When ordered Mg₀.₅Zn₀.₅O in No. 156 is calculated with PBE+U, the relative energy vs. the Pmn21 polymorph is 0.24 meV atom⁻¹.